* orthorhombic Co6 Ga5 Zr1 (Cmmm): r2SCAN meta-GGA 4p-projected electron count per Ga site in the occupied bands 2.4, centre of gravity of the occupied Ga 4p states with respect to the Fermi energy -4.27 eV
* tetragonal Am1 Cu2 F8 Na1 (I422): r2SCAN+U 2p-projected electron count per F site in the occupied bands 5.6, band center ε_2p − E_VBM of occupied F states -4.84 eV
* CaRhAuSi2 (I-4m2): r2SCAN meta-GGA 4d-projected electron count per Rh site in the occupied bands 8.5, centre of gravity of the occupied Rh 4d states with respect to the Fermi energy -2.83 eV, 5d-projected electron count per Au site in the occupied bands 9.6, centre of gravity of the occupied Au 5d states with respect to the Fermi energy -6.06 eV, 3p-projected electron count per Si site in the occupied bands 3.2, centre of gravity of the occupied Si 3p states with respect to the Fermi energy -3.89 eV
* triclinic C9H4ClErN2O8 (P-1): r2SCAN+rVV10 5d-projected electron count per Er site in the occupied bands 1.1, band center ε_5d − E_VBM of occupied Er states -5.27 eV, 2p-projected electron count per C site in the occupied bands 2.5, band center ε_2p − E_VBM of occupied C states -5.08 eV, 2p-projected electron count per O site in the occupied bands 4.6, band center ε_2p − E_VBM of occupied O states -4.25 eV
* hexagonal Ga3 In2 Pd1 (P63/mmc): r2SCAN meta-GGA 4s-projected electron count per Ga site in the occupied bands 1.1, centre of gravity of the occupied Ga 4s states with respect to the Fermi energy -5.88 eV, 4p-projected electron count per Ga site in the occupied bands 2.0, centre of gravity of the occupied Ga 4p states with respect to the Fermi energy -4.31 eV
* triclinic Ag1 O6 Pu1 Zn2 (P1): r2SCAN+U 5f-projected electron count per Pu site in the occupied bands 4.8, band center ε_5f − E_VBM of occupied Pu states -2.38 eV, 2p-projected electron count per O site in the occupied bands 4.8, band center ε_2p − E_VBM of occupied O states -3.35 eV
* tetragonal In1 Sc2 Zn2 (P4/mbm): r2SCAN meta-GGA 5p-projected electron count per In site in the occupied bands 3.0, centre of gravity of the occupied In 5p states with respect to the Fermi energy -2.65 eV
* tetragonal Al1 Ca2 Ir3 Si4 (P-4m2): r2SCAN meta-GGA 5d-projected electron count per Ir site in the occupied bands 8.3, centre of gravity of the occupied Ir 5d states with respect to the Fermi energy -3.35 eV, 3p-projected electron count per Al site in the occupied bands 2.3, centre of gravity of the occupied Al 3p states with respect to the Fermi energy -4.63 eV, 3p-projected electron count per Si site in the occupied bands 3.0, centre of gravity of the occupied Si 3p states with respect to the Fermi energy -4.03 eV
* Sr2Co(OH)6 (P21/c): r2SCAN+U 3d-projected electron count per Co site in the occupied bands 7.2, band center ε_3d − E_VBM of occupied Co states -2.21 eV, 2p-projected electron count per O site in the occupied bands 5.2, band center ε_2p − E_VBM of occupied O states -3.23 eV, 1s-projected electron count per H site in the occupied bands 0.3, band center ε_1s − E_VBM of occupied H states -6.06 eV
* rhombohedral Cd3 Cs2 F12 Sc1 (R-3m): r2SCAN meta-GGA 2p-projected electron count per F site in the occupied bands 5.7, centre of gravity of the occupied F 2p states with respect to the Fermi energy -1.80 eV
* cubic N4 Si1 Ti3 (Pm-3m): r2SCAN meta-GGA 3d-projected electron count per Ti site in the occupied bands 2.4, centre of gravity of the occupied Ti 3d states with respect to the Fermi energy -3.95 eV, 3p-projected electron count per Si site in the occupied bands 1.2, centre of gravity of the occupied Si 3p states with respect to the Fermi energy -7.54 eV, 2p-projected electron count per N site in the occupied bands 4.2, centre of gravity of the occupied N 2p states with respect to the Fermi energy -5.77 eV
* La2RhPdP2O2 (P-4m2): r2SCAN meta-GGA 5d-projected electron count per La site in the occupied bands 1.4, centre of gravity of the occupied La 5d states with respect to the Fermi energy -4.29 eV, 4f-projected electron count per La site in the occupied bands 0.2, centre of gravity of the occupied La 4f states with respect to the Fermi energy -3.48 eV, 4d-projected electron count per Rh site in the occupied bands 8.3, centre of gravity of the occupied Rh 4d states with respect to the Fermi energy -3.31 eV